DFT results

BS2 (space group Cm) was studied in HSE06, where its calculated least direct gap equals 3.36 eV.